Crystal & Case & Theory & Remark & Charge state stable throughout the band gap of amorphous InGaZnO$_{4}$ [e] \\
\hline
interstitial-type H defect near the boundary of non-crystalline HfO$_{2}$ on non-crystalline InGaZnO$_{4}$ & within amorphous HfO$_{2}$, 3.7 Å off interface 2, attached to 1 O in charge state q = +1, to 2 Hf in charge state q = -1 & HSE06 hybrid DFT & one site in one model; shallow levels aren't counted & 1 \\
V_O+H+F near the interface of amorphous Al$_{2}$O$_{3}$ on amorphous InGaZnO$_{4}$ & at a depth of 1.2 Å in amorphous Al$_{2}$O$_{3}$ from interface 1 & HISS & one site in one model; shallow levels aren't counted; includes a wider rearrangement of the stack & 2 \\
V_O–Cl complex near the a-SiO$_{2}$/a-InGaZnO$_{4}$ interface & at a depth of 0.7 Å in amorphous InGaZnO$_{4}$ from interface 2 & HSE06 hybrid DFT & one site in one model; shallow levels aren't counted & 1 \\